Simulation summary

| compound | space group | system | functional | remark | highest phonon wavenumber at q = 0 (without LO–TO splitting) [cm-1] |
|---|---|---|---|---|---|
| HfAuAl | P6₃/mmc | - | HSE12 | without LO-TO splitting | 339 |
| Ga2AlN2As | P3m1 | - | DFT (r2SCAN) | without LO-TO splitting | 712 |
| TiAu₄ | I4/m | - | PET-OMAD-S (machine-learned potential) | without LO-TO splitting | 200 |
| anti-CdCl2-type diyttrium carbide | - | biaxially strained by +1.6% in the (0001) plane, cell otherwise fixed | BEEF-vdW | without LO-TO splitting | 359 |
| AlBP₂ | P3m1 | pressure: 6 GPa | DFT (PBEsol) | without LO-TO splitting | 724 |
| Ba₄PI₄Br | C2/m | -1.6% biaxial strain parallel to (100) | DFT (PBEsol) | without LO-TO splitting | 200 |
| CdPtSn | F4̄3m | - | PET-MAD-S 1.6 (machine-learned potential) | without LO-TO splitting | 136 |
| ZnAlSbTe | R3m | - | DFT (PBEsol) | without LO-TO splitting | 318 |